Calculated properties

Au(111)/Al0.67Sc0.33N(0001)/Pt(111) capacitor, listed top to bottom, with wurtzite Al0.67Sc0.33N, short-circuited, 8 cation planes thick, ordered alloy with zigzag chains of the rarer cation, fcc Pt and fcc Au strained to fit the film, abrupt single-domain model by r2SCAN+rVV10 (remark: not checked against measurements) => lower principal strain of the bottom electrode to fit the film (positive if tensile) 1.3 %, higher principal strain of the bottom electrode to fit the film (positive if tensile) 1.8 %, lower principal strain of the top electrode to fit the film (positive if tensile) -3.1 %, higher principal strain of the top electrode to fit the film (positive if tensile) -2.6 %